DFT results

bilayer of boron phosphide on WSSe (S-W-Se from the bottom) in AbA Cb stacking, bottom-up stacking notation, uppercase anions, strained into a commensurate 1×1 cell; LDA (remark: not checked against measurements); VB edge position relative to E_vac on the upper side: -5.038 eV; CB edge position vs. top vacuum level: -4.572 eV
a bilayer of α-In2Se3-type Al2Te3 (fourfold side up) on α-In2Se3-type Al2Te3 (fourfold side down) in AbBcA CaBbC stacking, sites lettered from the bottom, anions in capitals; optB86b-vdW (remark: not checked against measurements); VB edge position relative to E_vac on the upper side: -4.358 eV; CB edge position vs. top vacuum level: -3.658 eV